Computed values

r2SCAN+rVV10 run on clean α-Al2O3(0001) surface, O atom (bonded to W, and to Al of the surface) of intact adsorbed WOCl4, coverage 0.73 per nm² (remark: partly dissociated, with a bond stretched by over 18%; at best metastable, as a reacted form is lower; a bond of the surface opens) finished: bond length O-W = 1.74 Å, bond length O-Al (to the surface) = 1.91 Å, height above the adsorbate-free surface's top heavy atom = 2.1 Å
r2SCAN+rVV10 run on uncovered (111) face of iridium, O atom (bonded to W, and to Ir of the surface) of intact adsorbed WOCl4, coverage 0.98 per nm² (remark: partly dissociated, with a bond stretched by over 18%; at best metastable, as a reacted form is lower) finished: bond length O-W = 1.77 Å, bond length O-Ir (to the surface) = 2.08 Å, height above the adsorbate-free surface's top heavy atom = 2.1 Å
r2SCAN+rVV10 run on am-InGaZnO4 with a surface OH concentration of 6.9 per nm², surface O atom (bonded to W of the adsorbate; accepting an H bond from O; 1.2 Å below the adsorbate-free surface's top heavy atom) beside the adsorbed product of the step O-H* + O-W(NtBu)2(NMe2)* → (O)2W(NtBu)2* + HNMe2 (earlier: W(NtBu)2(NMe2)2 binds at O-H and loses NMe2 as HNMe2), coverage 0.86 per nm² (remark: one small patch, and a learned potential made the glass; the surface is metastable, as it has a lower form; the product may have lower forms) finished: bond length O-W (to the adsorbate) = 1.76 Å, hydrogen-bond length from H to its acceptor (accepted from O) = 1.96 Å